With r2SCAN+rVV10, we obtain for cesium selenide (space group Fdd2) an electron DOS mass mde of 0.32 m_0, an effective DOS Nc (T = 300 K) of 4.6e+18 cm⁻³, a splitting between the lowest and second-lowest conduction bands of 0.89 eV, a hole mass of 5.5 m_0, a density-of-states mass md* for holes of 14 m_0 and an effective valence band density of states (300 K) of 1.3e+21 cm⁻³.

Calculations on TlAcI (space group P-3m1) with r2SCAN + spin-orbit coupling yield a VB spin splitting of 0.00 meV, a linear-in-k valence-band spin-splitting parameter of 0.00 eV Å, a CB spin splitting of 0.00 meV and a conduction-band spin-splitting coefficient α of 0.00 eV Å.

With DFT (r2SCAN), we obtain for Ca4Pd3 (space group R-3m) a reflectivity (450 nm) of 48 %, a reflectivity (550 nm) of 63 %, a reflectivity (633 nm) of 66 % and a reflectivity (650 nm) of 67 %.

Calculations on AgPdAuF6 (space group P42nm) with DFT (r2SCAN) yield an electron band mass of 1.60 m_0.